First-principles data

NiAg7Al8 (Pm-3m)
functional: DFT-LDA
remark: doubtful: the cell and its end members may not have kept one structure
formation energy referenced to the Pm-3m phases of NiAl and AgAl: 10.89 meV atom⁻¹